formula; symmetry; system; theory; remark; result
tetragonal ZrTi2H4; I4_1/a; -; r2SCAN; -; bulk modulus B0 140 GPa
orthorhombic Cu3AsSe4; Pmn2_1; (210) facet; r2SCAN; -; surface energy per unit area 0.24 J/m^2
rhombohedral Mn5Ni8Sn3; R-3m; -; r2SCAN; -; bulk modulus B0 150 GPa
cubic MnFeCo2; Fm-3m; -; r2SCAN; -; r²SCAN-calculated μ_0M_s 2.31 T
orthorhombic Ca2PF; Pmmn; -; r2SCAN; -; bulk modulus B0 60 GPa
monoclinic CaTb3Mn4O12; Pm; -; r2SCAN; 4f moments left out; net magnetization 0.75 μB per atom
rhombohedral Sr3Sc4O9; R32; -; r2SCAN+rVV10; -; ΔEf -3.58 eV/atom
AlSb; F-43m; (331) surface; r2SCAN+rVV10; may be polar; surface energy per unit area 0.98 J/m^2
cubic Laves phase YRh2; -; -; r2SCAN; -; "shear modulus G 67 GPa; E-modulus 176 GPa"
orthorhombic lithium manganese arsenate; Pnma; -; r2SCAN+U; -; net magnetization 0.00 μB per atom
Mn8Ge; I4/mmm; (110) surface; r2SCAN; -; surface energy per unit area 1.63 J/m^2
tetragonal Ni6AlSn; P4/mmm; -; r2SCAN; -; "ρ 8.78 g/cm3; E_hull (compound itself excluded from the hull) 12 meV/atom; E_coh 4.61 eV/atom; density of states at the Fermi level 0.41 per eV per atom"
triclinic CaB4O6F2; P-1; (001) facet; r2SCAN+rVV10; -; surface energy per unit area 0.41 J/m^2
orthorhombic SrLaPd; Pnma; -; r2SCAN+rVV10; -; ΔEf -0.46 eV/atom
orthorhombic Sc2Zn; Cmcm; -; r2SCAN; -; ΔEf -0.25 eV/atom
tetragonal Ba2Ca2As2O; I4/mmm; -; diffusion Monte Carlo on cohesion (with LDA's fixed nodes); -; diffusion Monte Carlo cohesive energy 4.23 eV/atom